We ran DFT-r2SCAN on monoclinic In2 Mg1 Se2 Te2 (C2) and found that its static k value is 9.7.

When orthorhombic Be1 Se2 Zn1 (Pna21) (pressure: 1.5 GPa) is calculated with DFT-r2SCAN, the static k value is 8.4.

When cubic Be4 O1 Se3 (P-43m) (under uniaxial strain of -2% in the [110] direction) is calculated with N12, the static k value is 8.2.

When rhombohedral Cd4 Mg1 S4 Se1 (R3m) (under biaxial strain of +0.8% in the (11-20) plane) is calculated with DFT-PBEsol (remark: doubtful), the static k value is 9.5.